Calculated properties

| formula | space group | theory | enthalpy of formation [eV atom⁻¹] | lab value |
|---|---|---|---|---|
| orthorhombic NiTh4N3 | Cmcm | r2SCAN meta-GGA | -1.4 | - |
| cubic Cs2S | Fm-3m | r2SCAN meta-GGA | -1.2 | Cs2S (Pnma): formation enthalpy = -360 kJ/mol (298 K) |
| monoclinic SbBr3Cl4 | C2/m | optB86b-vdW | -0.5 | - |
| 2H-WSe2 | P63/mmc | r²SCAN+rVV10 | -0.6 | formation enthalpy = -185.5 kJ/mol (powder, 298.15 K, fluorine combustion calorimetry) |